tetragonal V2Fe3Al [No. 123] | PET-OMat-S (machine-learned potential) (remark: without LO-TO splitting) | highest zone-center phonon frequency: 375 cm⁻¹
rhombohedral PdAuIn [No. 166] | SevenNet-0 (machine-learned potential) (remark: without LO-TO splitting) | highest zone-center phonon frequency: 174 cm⁻¹
tetragonal ScAgAs2 [No. 129] | DFT (PBEsol) (remark: without LO-TO splitting) | highest zone-center phonon frequency: 222 cm⁻¹
Y2AuCuSi2 [P-6m2] | DFT (PBEsol) (remark: without LO-TO splitting) | highest zone-center phonon frequency: 356 cm⁻¹